Computed values

formula	system	functional	remark	number of free holes per dopant
phosphorus-doped 2H-WS₂ (P63/mmc) at a doping level of 5.7×10²⁰ atoms/cm³ (1.56% S-site substitution)	bulk layered material, ordered neutral dopants, lattice constants fixed at pristine r2SCAN+rVV10 values, SOC neglected	r²SCAN on r²SCAN+rVV10 geometries	not checked against measurements	1